First-principles data

- NiRu2Al3 in P-3m1: MACE-MPA-0 (machine-learned potential) formation enthalpy -0.69 eV per atom
- La2LuAlO6 in P4/mmm: LAK formation enthalpy -3.51 eV per atom